Simulation summary

r²SCAN run on Lu4 O5 S1 (P-3m1) finished: volume = 14 Å³/atom
r2SCAN+D4 run on 2H-moly disulfide (P63/mmc) finished: computed excess of a free layer's least direct gap over its band gap = 0.06 eV, depth of a free layer's highest filled level below the vacuum's = 6.12 eV, step in the vacuum level across a free layer = 0.00 eV, computed excess of a free layer's band gap over the crystal's = 0.69 eV, net moment of a free layer = 0 μB per nm²
r²SCAN run on Be2 Os4 Si3 (R-3m) finished: volume = 13 Å³/atom
r2SCAN+rVV10 run on Bi1 Br3 O3 Ra3 (Pnma) finished: formation energy = -2.4 eV/atom